Calculations on Re on Si's site in NbSi2 (P6222) with r2SCAN yield a net Bader charge of rhenium of -0.64 e, a local magnetic moment on Re of 0 μB, a relaxation volume of 4.6 Å3, a minimum Re-Si distance of 2.58 angstrom and a minimum Re-Nb distance of 2.65 angstrom. With r2SCAN, we obtain for Re(i) diffusion in TaN (P-6m2) a QB(Re, TS) from Bader charge analysis of -0.53 e, a transition-state rhenium magnetic moment of 0.17 μB, a V_rel (saddle point) of 28.4 Å3, a minimum Re-N distance at the transition state of 1.95 angstrom and a minimum Re-Ta distance at the transition state of 2.28 angstrom. With r2SCAN, we obtain for Re on Hf's site in amorphous Hf41Si11N48 (mean over sites) (remark: a learned potential made the glass) a QB(Re) of 0.67 e, a QTAIM atomic volume of Re of 17.2 Å3, a Re magnetic moment of 0.1 μB and a nearest-neighbour distance from Re of 2.11 angstrom. With r2SCAN, we obtain for Re migration by the interstitial mechanism in WC (P-6m2) a Bader charge of Re in the lowest-energy configuration of -0.10 e, a magnetic moment of Re in the lowest-energy state of 0 μB, a relaxation volume in the lowest-energy state of 20.2 Å3, a closest Re-C contact in the lowest-energy structure of 2.11 angstrom and a closest Re-W contact in the lowest-energy structure of 2.34 angstrom. With r2SCAN, we obtain for Re(i) in V2N (P-31m) a net Bader charge of rhenium of -1.49 e, a local magnetic moment on Re of 0 μB, a relaxation volume of 19.5 Å3 and a minimum Re-V distance of 2.15 angstrom. With r2SCAN, we obtain for vacancy-assisted rhenium migration in AlOs (Pm-3m) (Re substituting for Os together with an Os vacancy as the initial state, whose lowest-energy solute-vacancy complex places Re on an Al site) a QB(Re, TS) from Bader charge analysis of -1.42 e, a transition-state rhenium magnetic moment of 0 μB, a V_rel (saddle point) of 3.6 Å3, a minimum Re-Al distance at the transition state of 2.56 angstrom and a minimum Re-Os distance at the transition state of 2.60 angstrom.